PBE predicts that B incorporated on the C sublattice (BC) in Si2CGe (space group P63mc, hexagonal) (1 in every 8 substituted) has a density of states N(E) averaged over approximately E_F ± 0.4 eV of 0.155 states/eV per atom.
r2SCAN predicts that B incorporated on the Si sublattice (BSi) in Ge5SiC2 (space group R3m, rhombohedral) (1 in every 4 substituted) has a density of states N(E) averaged over approximately E_F ± 0.4 eV of 0.080 states/eV per atom.
revPBE gives In incorporated on the Si sublattice (InSi) (next to 3 C) in CSi3 (space group R3m, rhombohedral) (1 in every 21 substituted) a density of states N(E) averaged over approximately E_F ± 0.4 eV of 0.136 states/eV per atom.
r2SCAN+SOC predicts that a neutral N interstitial in Th3Al2 (space group P4/mbm) (30-atom cell) has a density of states N(E) averaged over approximately E_F ± 0.4 eV of 0.926 states/eV per atom.
Experimentally, Ge (Fd-3m) has a shear modulus of 56.4 GPa (treated as isotropic solid), a Young's modulus of 130.3 GPa (cubic, 298 K), a C11 of 128.9 GPa (single crystal, 298 K), a C12 of 48.3 GPa (single crystal, 298 K, adiabatic) and a C44 of 68 GPa (diamond, 300 K). PBEsol gives diamond-cubic Ge (space group Fd-3m) a density of states N(E) averaged over approximately E_F ± 0.4 eV of 0.041 states/eV per atom, a Voigt–Reuss–Hill shear modulus of 47.33 GPa, an E_VRH of 115.3 GPa, an elastic constant C11 of 115.0 GPa, an elastic constant C12 of 44.83 GPa and an elastic constant C44 of 57.84 GPa.
rSCAN predicts that MoGe2 (space group Pnma, orthorhombic) has a density of states N(E) averaged over approximately E_F ± 0.4 eV of 0.121 states/eV per atom.
PBEsol predicts that Pb incorporated on the Mg sublattice (PbMg) in Mg2WB6 (space group P6/mmm, hexagonal) (1 in every 8 substituted) has a density of states N(E) averaged over approximately E_F ± 0.4 eV of 0.234 states/eV per atom.
LDA (VWN) gives TaTi3N4 (space group P-3m1, trigonal) a density of states N(E) averaged over approximately E_F ± 0.4 eV of 0.615 states/eV per atom.